First-principles data

* Ti2Ta2Ru3Cu in R3m: DFT-PBEsol electronic density of states near the Fermi level (within about 0.4 eV) 0.757 states/eV per atom
* Al₂Pd₅Y in I4/mmm, (100) face, 10.2 Å slab: DFT (r2SCAN) work function 4.3 eV
* FeCeSi in P4/nmm: DFT-PBEsol (remark: doubtful: the cells may be in different spin or electronic states, so their differences needn't come from the stated change) maximum site-projected spin moment 0.205 μB
* Rh5Zn4Si in P4/mmm: HISS theoretical VBM–CBM gap 0.0 eV
* Sn₆Nb₆Ca in P6/mmm, Ga(Sn) defect (site 1 of 3), 1 in every 12 substituted: hybrid DFT (HSE06) substitution energy 0.5 eV
* Ni₁₄CrNb in P4/mmm, neutral V(Ni) defect (site 2 of 5), relative to the pure elements, supercell of 32 atoms: DFT-PBEsol ΔEf 1.1 eV
* Nb2NiSi2 in Immm, V substituting for Nb, 7.14% V: DFT-PBEsol electronic density of states near the Fermi level (within about 0.4 eV) 0.372 states/eV per atom
* W₃Nb₄C₃N₄ in P3m1, As(N) defect (site 4 of 4), dopant: As, 8.33%: hybrid DFT (HSE06) electronic density of states near the Fermi level (within about 0.4 eV) 0.151 states/eV per atom
* Y₈Ge₃TeSe₄ in R-3m: mBEEF electronic density of states near the Fermi level (within about 0.4 eV) 0.245 states/eV per atom
* CuHoAs₂ in P4/nmm, (100) face, 3.9 Å slab: MACE-MPA-0 (machine-learned potential) E_surf 0.9 J m-2
* CuPdPtFe in I-4m2, neutral Cu(Fe) defect, relative to the pure elements, supercell of 32 atoms: DFT-PBEsol ΔEf 0.2 eV
* Sc3Ru2Ni in P4/mmm, (110) surface, 9.0 Å film: hybrid DFT (HSE06) theoretical VBM–CBM gap 0.0 eV
* V₃B₂ in P4/mbm, Te(B) defect, 1 in every 12 substituted: DFT-PBEsol electronic density of states near the Fermi level (within about 0.4 eV) 0.423 states/eV per atom
* Bi₂Cu₂O₂SSe in P4mm, two-dimensional (2D) nanosheet, number of layers: 1: DFT (LDA) (remark: doubtful: it includes the strain energy of another functional's geometry) enthalpy of formation -0.5 eV/atom
* Sr₂OTe in Cmcm, Sb(Te) defect, 1 in every 8 substituted: hybrid DFT (HSE06) substitution energy 2.3 eV
* In₄Zn₃AgBa₂ in C222, Ga(In) defect (site 2 of 3), 1 in every 12 substituted: DFT (r2SCAN) substitution energy 0.2 eV
* Ru₂Ta in I4₁/amd, (101) face, 7.6 Å slab: DFT (r2SCAN) average nearest-neighbour interatomic distance 2.582 angstrom, film thickness measured between the outermost atomic centers 6.561 angstrom, minimum interatomic distance 2.486 angstrom
* AlIn₃N₄ in P3m1, Sn(Al) defect (site 2 of 2), dopant: Sn, 12.5%: hybrid DFT (HSE06) theoretical largest Eg near the Fermi energy 0.617 eV, theoretical E_gap (HOMO-LUMO) 0.000 eV
* γ-lithium iron(III) oxide: r2SCAN+rVV10 net magnetic moment μ 1.2 Bohr magnetons per atom
* GaZnPdRh in F-43m, (110) face, 12.7 Å slab: vdW-DF3-opt1 work function 5.0 eV
* Y5PtTe4 in I4/mmm: DFT-PBEsol elastic stiffness c44 25.19 GPa, ν (Hill average) 0.287, polycrystalline longitudinal elastic wave velocity vl 4.070 km/s, transverse sound velocity vt of the polycrystalline aggregate 2.223 km/s, elastic Debye temperature θD 245.4 K
* lead(II) oxide (PbO) in P6₃mc, two-dimensional (2D) nanosheet, number of layers: 1: TASK EA 0.8 eV
* TiRhAs in F-43m, (110) surface, 6.2 Å film: MS2 (remark: doubtful: it includes the strain energy of another functional's geometry) E_surf 1.9 J m-2
* Ag8CuSn2 in C2/m: WC theoretical VBM–CBM gap 0.0 eV